First-principles data

a 3-atom Ru cluster on bare TiC(100), lowest form found, unreacted with the surface / DFT (PBEsol) (remark: the same calculation in r2SCAN+rVV10 missed its lab check; rests on an intact structure that is metastable against reacting with the surface) / energy gain per atom on clustering of isolated adatoms (positive if clustering is favourable): 0.55 eV / energy to remove one atom from the cluster as an isolated adatom: 0.49 eV / E_form per atom (vs. bulk metal): 1.95 eV / per-atom atomisation energy of the adsorbed cluster into gas-phase atoms, leaving the clean slab: 5.81 eV
TiN(100)-supported In_2 cluster (bare support), putative global minimum, unreacted with the surface / DFT (PBEsol) (remark: the same calculation in r2SCAN+rVV10 missed its lab check) / energy gain per atom on clustering of isolated adatoms (positive if clustering is favourable): 0.41 eV / energy to remove one atom from the cluster as an isolated adatom: 0.82 eV / per-atom atomisation energy of the adsorbed cluster into gas-phase atoms, leaving the clean slab: 2.28 eV